Simulation summary

HSE06 hybrid DFT gives interstitial C near the interface of nitrided SiO2 on the polar faces of 4H-SiC (0.6 Å into the amorphous SiO2 from interface 2, the C face, (000-1), of 4H-SiC against nitrided SiO2, bonded to 1 C + 3 Si at charge +2, bonded to 1 C + 2 Si at charge -4) (remark: one site in one model; includes a wider rearrangement of the stack; the defect moves or rebonds away from this site; its depth differs with its charge; this method missed its lab check) an effective correlation energy U for defect charge q = 0 of 3.06 eV.